Computed values

compound	symmetry	system	functional	remark	result
Sn3Se2I2	C2/m	in the Sn3S2I2 lattice	r2SCAN+rVV10	-	mean distance to the nearest neighbour 2.899 Å; mean distance from the Se site to its 5 nearest neighbours 2.886 Å
SrCuIn	C2/m	in the SrAgIn lattice	r2SCAN meta-GGA	-	mean distance to the nearest neighbour 2.938 Å; mean distance from the Cu site to its 4 nearest neighbours 2.825 Å
Co2AlGe2	P-3m1	in the Co2AlSi2 lattice	r2SCAN meta-GGA	-	mean distance to the nearest neighbour 2.295 Å; mean distance from the Ge site to its 11 nearest neighbours 2.548 Å
KTlS5	Cm	in the RbTlS5 lattice	r2SCAN meta-GGA	-	mean distance to the nearest neighbour 2.366 Å; mean distance from the K site to its 10 nearest neighbours 3.536 Å
ScZrW4	F-43m	(111) biaxial strain, ε∥ = -2.25%, ε⊥ = 0	r2SCAN meta-GGA	-	mean distance to the nearest neighbour 2.787 Å; shortest distance from W to its first shell of neighbours 2.627 Å; longest distance from W to its first shell of neighbours 2.677 Å
Ta2NbAsP2	Amm2	-3% strain along the [001] axis, no transverse cell relaxation	r2SCAN meta-GGA	-	mean distance to the nearest neighbour 2.526 Å; shortest distance from P to its first shell of neighbours 2.511 Å; longest distance from P to its first shell of neighbours 2.530 Å
Sn8SSe3Te4	R-3m	on the lattice of Pb8SSe3Te4	r2SCAN meta-GGA	-	mean distance to the nearest neighbour 3.116 Å; mean distance from the Sn site to its 6 nearest neighbours 3.166 Å
CsHgBiBr3Cl3	P1	in the RbHgBiBr3Cl3 lattice	r2SCAN meta-GGA	doubtful: two programs disagree under PBEsol	mean distance to the nearest neighbour 2.726 Å
RbLaAu2Br6	R3	in the RbLaIn2Br6 lattice	r2SCAN meta-GGA	-	mean distance to the nearest neighbour 2.755 Å; mean distance from the Au site to its 6 nearest neighbours 3.182 Å
VNb2	I4/mmm	in the VW2 lattice	r2SCAN meta-GGA	-	mean distance to the nearest neighbour 2.656 Å; mean distance from the Nb site to its 14 nearest neighbours 2.870 Å
Nb2V2Au3	P3m1	-	r2SCAN meta-GGA	not the ground state; doubtful	mean distance to the nearest neighbour 2.595 Å; lattice constant a 5.286 Å; lattice constant c 4.957 Å; mean distance from Nb to its nearest neighbour 2.559 Å; mean distance from V to its nearest neighbour 2.564 Å
NaO3	P21	pressurized to 10 GPa	r2SCAN meta-GGA	-	mean distance to the nearest neighbour 1.561 Å; shortest distance from O to its first shell of neighbours 1.335 Å; longest distance from O to its first shell of neighbours 1.342 Å
KYS2	P-3m1	in the KBiS2 lattice	r2SCAN meta-GGA	-	mean distance to the nearest neighbour 2.922 Å; mean distance from the Y site to its 6 nearest neighbours 2.797 Å
Pt3P2	P-4m2	in the Rh3P2 lattice	r2SCAN meta-GGA	-	mean distance to the nearest neighbour 2.315 Å; mean distance from the Pt site to its first shell of neighbours 2.401 Å
α-Ta2C	P-3m1	applied [11-20]–[1-100] shear of +2.4%	r2SCAN meta-GGA	-	mean distance to the nearest neighbour 2.174 Å; shortest distance from C to its first shell of neighbours 2.174 Å; longest distance from C to its first shell of neighbours 2.205 Å
B7P2As3Sb2	R3m	+3.6% biaxial strain in the (11-20) plane, other dimensions held	r2SCAN meta-GGA	-	mean distance to the nearest neighbour 2.094 Å; shortest distance from Sb to its first shell of neighbours 2.196 Å; longest distance from Sb to its first shell of neighbours 2.382 Å